Mn-Hg-Ga compound MnHg2Ga2 (space group Fmmm, orthorhombic), -1.2% biaxial strain in the (001) plane by PBEsol (remark: not the ground state) → magnetic moment 0.20 μ_B/atom
Fe-Au-Ga compound Fe2AuGa (space group P4/mmm, tetragonal) by PBEsol → magnetic moment 1.21 μ_B/atom
Co5Ge2Si3 (space group P4/mmm, tetragonal) by TPSS → magnetic moment 0.33 μ_B/atom
VRu2NbO8 (vanadium ruthenium niobium oxide) (space group Pm, monoclinic) by PBEsol → magnetic moment 0.10 μ_B/atom
Ag-Cu-Co-Sn compound AgCuCoSn (space group F-43m, cubic) by rSCAN → magnetic moment 0.39 μ_B/atom
MnSiCO (space group Cm, monoclinic), +1.5% biaxial strain in the (001) plane by revTPSS → magnetic moment 0.00 μ_B/atom
Pb2TiTaO6 (space group P4/mmm) by PBEsol → magnetic moment 0.06 μ_B/atom
SrMnSi2 (space group I4/mmm), at 4 GPa by PBE → magnetic moment 0.50 μ_B/atom
Ba2TiRuO6 (barium titanium ruthenium oxide) (space group P4/mmm, tetragonal) by PBE (remark: doubtful) → magnetic moment 0.07 μ_B/atom
Co-Fe-Pt compound CoFePt2 (space group P4/mmm, tetragonal) by PBEsol (remark: not the ground state) → magnetic moment 0.00 μ_B/atom
Co-Pd compound CoPd (space group P-6m2, hexagonal) by PBE → magnetic moment 1.14 μ_B/atom [experiment: CoPd (Fm-3m): saturation moment per atom = 1.16 μB (extrapolated to 0 K and infinite field, magnetic induction)]
Fe4STe3 (space group Pmm2, orthorhombic), -1% biaxial strain in the (100) plane by PBEsol → magnetic moment 0.62 μ_B/atom
Co-Ni compound Co7Ni (space group Pmm2, orthorhombic), +1.5% biaxial strain in the (001) plane by WC → magnetic moment 1.50 μ_B/atom
Ni2V2Ta2O9 (space group P-3c1) by r2SCAN → magnetic moment 0.00 μ_B/atom
Mn3Fe3O8 (manganese iron oxide) (space group R-3m, rhombohedral) by vdW-DF-cx (remark: not the ground state) → magnetic moment 1.72 μ_B/atom
MnVTe4 (manganese vanadium telluride) (space group P-6m2, hexagonal) by rev-vdW-DF2 → magnetic moment 0.52 μ_B/atom